formula  symmetry  system  functional  result
ScRu2CoGa4  R-3m, rhombohedral  -  DFT (r2SCAN)  length of lattice vector a 4.244 angstrom; unit cell dimension c 21.67 angstrom; mass per unit volume 8.620 g/cm3; mean distance to the closest neighbouring atom 2.523 angstrom; shortest interatomic distance d_min 2.445 angstrom
LiLuC2O6  R-3, rhombohedral  Lu-site Ti (Ti_Lu), sublattice concentration 1/4  DFT (r2SCAN)  length of lattice vector a 4.764 angstrom; unit cell dimension c 15.51 angstrom; average distance from the dopant site to its 6 nearest neighbors 2.075 angstrom; volumetric strain based on volume per atom -2.088 %